| Compound | Case | Functional | Remark | Result |
|---|---|---|---|---|
| polar o-phase (Pca21) Hf0.5Zr0.5O2 (001) film with 3 layers of metal ions and vacuum on both sides | polar axis [001], Hf planes alternating with Zr planes, adsorbed F⁻ (positive face) and F on O sites (negative face), each at a coverage of 1 per 26 Å² | PBEsol on r2SCAN+rVV10 geometries | not checked against measurements; the bare film is only metastable | per-pair energy of placing charges on the bare film's surfaces by reaction with HF and elimination of H2O (negative means energetically favourable) -3.825 eV |
| polar o-phase (Pca21) ZrO2 (100) film with 4 layers of metal ions and vacuum on both sides | polar axis along c, 2 O per surface replaced by 2 F each, per 26 Å² cell | LDA on r2SCAN+rVV10 geometries | not checked against measurements; the bare film is only metastable | E(products) − E(reactants) per O replaced by 2 F when the clean slab reacts with HF and liberates H2O -2.566 eV |